Simulation summary

crystal & symmetry & system & theory & remark & formation energy per atom [eV per atom] \\
\hline
CdCrSe$_2$ & R3m, rhombohedral & - & DFT-PBEsol & - & -0.25 \\
Mn$_3$GaP & Pm$\bar{3}$m, cubic & - & DFT-PBEsol & not the ground state; doubtful: it includes the strain energy of another functional's geometry & 0.34 \\
CaZnCl$_4$ & - & two-dimensional (2D) nanosheet & DFT-PBEsol & - & -1.77 \\
RbInCu$_2$O$_4$ & Amm2, orthorhombic & - & PBE+D3 & - & -0.72 \\
ordered WS$_{0.5}$Se$_{1.5}$ & P3m1, trigonal & - & PBE+D3(BJ) & - & -0.65 \\
ScIn2AlO6 & R3 & - & DFT-PBE & - & -2.37 \\
BiSbSeTe2 & P21/m & - & PBE+D3(BJ) & - & -0.25 \\
TaW$_6$Mo & P2/m, monoclinic & - & DFT-PBEsol & - & -0.04 \\
In2GaAlS6 & R3 & R3 order with 50% unlike pairs & PET-OMat-S (machine-learned potential) & - & -0.61 \\
NaZnAs & P4/nmm, tetragonal & - & PET-OMat-S (machine-learned potential) & - & -0.41 \\
HfNbN$_2$ & Cm, monoclinic & - & DFT-r2SCAN & - & -1.61 \\
HfSiC$_2$ & P$\bar{4}$m2, tetragonal & - & DFT-PBE & - & -0.02 \\